Simulation summary

reaction SiH3F* → SiH3* + F* on Ru/Si-terminated CsCl-type RuSi(110) by rev-vdW-DF2 (remark: it probably has a faster way to split) → F-Si distance in the transition state (breaking bond) 2.30 Å, magnitude of the transition state's imaginary frequency (rigid slab) 164 cm-1, net Bader charge on the adsorbate in the transition state -0.34 e, zero-point correction to the forward barrier -0.05 eV
F-transfer step from adsorbed SiF2 to the Ru(0001) surface, SiF2* → SiF* + F* by rev-vdW-DF2 → F-Si distance in the transition state (breaking bond) 2.48 Å, magnitude of the transition state's imaginary frequency (rigid slab) 191 cm-1, net Bader charge on the adsorbate in the transition state -0.10 e, zero-point correction to the forward barrier -0.03 eV